Calculated properties

| Crystal | Case | Method | Remark | Result |
|---|---|---|---|---|
| amorphous SnO2 | reaction Sn-O + HCl → Sn-Cl + H-O of one molecule with one Sn-O bond, at one 2.07 Å bond picked as typical, with the attacked Sn bonded to 5 O, and the leaving O to 3 Sn at angles of 113° and 128° to the bond | PBE0-D3(BJ) on r2SCAN+rVV10 geometries | the same calculation in r2SCAN+rVV10 missed its lab check on reaction energies; a learned potential made the glass; other bonds change too; the search is unsure in glasses with a metal; the molecule falls apart with no barrier; the attacked bond doesn't fully break; includes a lasting rearrangement of the glass | ΔE_rxn (vs. free molecule + empty glass, negative = favourable) 2.25 eV |
| ZnSnO3 with an amorphous structure | reaction Zn-O + H2O → Zn-OH + H-O of one molecule with one Zn-O bond, at one 2.01 Å bond picked for a low transition state, with the attacked Zn bonded to 4 O, and the leaving O to 2 Sn and 1 Zn at angles of 98° and 132° to the bond | r2SCAN on r2SCAN+rVV10 geometries | the same calculation in r2SCAN+rVV10 missed its lab check on reaction energies; a learned potential made the glass; other bonds change too; the search is unsure in glasses with a metal; includes a lasting rearrangement of the glass | ΔE_rxn (vs. free molecule + empty glass, negative = favourable) -0.02 eV |
| scission of surface-bound CH2CCCCH into surface-bound CH2CCC and CH on the Co/Si termination of CoSi2(110) | - | RPBE//rev-vdW-DF2 | not checked against measurements | energy change of the surface reaction, each species adsorbed on its own 0.09 eV |
| hydrogen-passivated Si0.5Ge0.5(100)-2×1 surface with a single H bonded to every dimer atom | etch step (*Si)GeH3 + *Ge-H → *Si + *Ge + GeH4(g) (GeH4 leaving, with a neighbour's H; once the site has reacted with 2 H2), at the Ge that starts bonded to H at 1.53, H at 1.53, H at 1.54 and Si at 2.40 Å, whose 2.40 Å bond breaks, 1.22 nm² cell | HSE06-D3(BJ)//r2SCAN+rVV10 with a ωB97M-V cluster correction | r2SCAN+rVV10 missed its lab check on desorption; may include the relief of strain in an etched pit; one random arrangement of the alloy | reaction energy to separated products 1.81 eV; desorption energy E_des of the volatile product 0.35 eV |